1. zirconium carbide ZrC, (110)-oriented film, thickness ~8 Å, Hf replacing the outermost Zr atoms: r2SCAN+SOC DOS within ~0.2 eV of EF 0.408 states/eV per atom
2. fcc Ti(110), 4.3 Å slab: DFT (PBEsol) DOS within ~0.2 eV of EF 1.494 states/eV per atom
3. L12 VPt₃(111), 6.8 Å slab: DFT-LDA DOS within ~0.2 eV of EF 1.296 states/eV per atom, degree of spin polarisation around EF 45.41 %, largest atomic spin magnetic moment 1.073 μ_B
4. platinum nickel silicide PtNiSi₂ (space group Pmn2₁): DFT (PBE) DOS within ~0.2 eV of EF 0.292 states/eV per atom